Task: estimate the DFT-PBE result for SnGeSi4N8 (Pm, #6) (+0.8% equibiaxial strain in (001)).
Answer: lattice parameter a 7.949 Å, b-axis lattice constant 3.060 Å, c 7.944 Å, crystallographic density Dx 4.108 g/cm³, mean NN distance 1.775 Å and shortest center-to-vertex distance in the Sn coordination polyhedron 1.957 Å